* MgCu₂SiS₄ (space group I4̄2m): r2SCAN hole eff. mass (directional harmonic avg.) 0.753 mₑ, polycrystalline shear modulus in the Voigt-Reuss-Hill approximation 31.56 GPa, aggregate Young's modulus Y (VRH) 83.71 GPa, elastic stiffness coefficient c11 111.4 GPa, elastic stiffness coefficient c12 71.56 GPa
* MgIn2O4 (space group Cmce): PBEsol hole eff. mass (directional harmonic avg.) 0.466 mₑ
* Y₃Lu₃Ta₂O₁₄ (space group C2), +3.6% shear, axes [010] and [001]: r2SCAN+rVV10 hole eff. mass (directional harmonic avg.) 1.800 mₑ
* TeSeO₄ (space group P1̄): r2SCAN+D3(BJ) (remark: doubtful) hole eff. mass (directional harmonic avg.) 1.812 mₑ
* YSc₂In₂N₅ (space group R3m), +1.5% strain applied along the [0001] axis: PBEsol hole eff. mass (directional harmonic avg.) 0.413 mₑ, E_strained − E_unstrained 2.678 meV atom⁻¹, uniaxial stress (+ tensile, − compressive) 4.833 GPa
* AsOF (space group Cc), +2% biaxial strain in the (100) plane: rVV10 hole eff. mass (directional harmonic avg.) 1.458 mₑ, E_strained − E_unstrained 1.851 meV atom⁻¹, average in-plane normal stress (+ tensile, − compressive) 0.853 GPa
* Tl₂NbO₃F (space group I4mm), -1.5% strain along [100], no Poisson relaxation: PBEsol (remark: doubtful) hole eff. mass (directional harmonic avg.) 0.829 mₑ
* Nb₂O₅ (space group C2/m), +3.38% shear, axes [100] and [010]: r2SCAN hole eff. mass (directional harmonic avg.) 1.208 mₑ, E_strained − E_unstrained 2.275 meV atom⁻¹, τ 1.261 GPa
* O (space group Cmme): rVV10 (remark: doubtful: it relaxed to a cell whose proportions differ from the given one's by over 8%) hole eff. mass (directional harmonic avg.) 1.536 mₑ
* NiTa₂Cl₁₂ (space group P1̄): PBEsol hole eff. mass (directional harmonic avg.) 3.722 mₑ, largest single-site spin moment (m_max) 1.421 μ_B
* Cd₂AlIn₃Se₈ (space group R3̄m): r2SCAN+rVV10 hole eff. mass (directional harmonic avg.) 0.900 mₑ
* Ba₃Be₃As₂PH₃ (space group R3), under biaxial strain of +2.4% in the (101̄0) plane: r2SCAN (remark: doubtful: two programs disagree under PBEsol) hole eff. mass (directional harmonic avg.) 0.724 mₑ, E_strained − E_unstrained 7.581 meV atom⁻¹
* RbIn₂TlSe₄ (space group P6̄m2): LDA hole eff. mass (directional harmonic avg.) 0.724 mₑ
* Na₂TlNbO₄ (space group I4̄2m), under biaxial strain of +2% in the (110) plane: optB86b-vdW hole eff. mass (directional harmonic avg.) 3.046 mₑ
* RbAlSe₂O₈ (space group P3̄m1), at a pressure of 8 GPa: PBEsol+D3 (remark: doubtful) hole eff. mass (directional harmonic avg.) 2.399 mₑ
* C₆H₆AlIO₂ (space group P1̄), at a pressure of 1 GPa: HSE06+D3 (remark: doubtful) hole eff. mass (directional harmonic avg.) 2.797 mₑ